First-principles data

We ran rev-vdW-DF2 on the reaction Co(CH3N(CH2)CH2CH2N(CH3)CH3)* → Co* + CH3N(CH2)CH2CH2N(CH3)CH3* on Al/Co-terminated CoAl(110) precovered with 4.4 AlCl per nm² (A = 0.91 nm²) (remark: a lower path may have been missed; DFT didn't follow the whole path) and found that its TS Co···N distance (bond cleavage) is 3.05 Å, its imaginary frequency of the transition state (magnitude, rigid slab) is 86 cm⁻¹, its Bader charge on the adsorbate in the transition state (net) is -1.06 e and its change in forward activation energy on including zero-point energy is -0.09 eV.